Calculated properties

crystal & method & remark & Δ$_r$E for separately adsorbed species [eV] \\
\hline
CH$_3$C(C)C(C)CH$_2$(a) → CH$_3$C(C)C(C)CH(a) + H(a) on the Ru(10-11) facet & optB88-vdW//rev-vdW-DF2 & not checked against measurements & 0.14 \\
scission of surface-bound SiClCH3 into surface-bound CH3 and SiCl on Mo(110) & rev-vdW-DF2 & not checked against measurements & -0.83 \\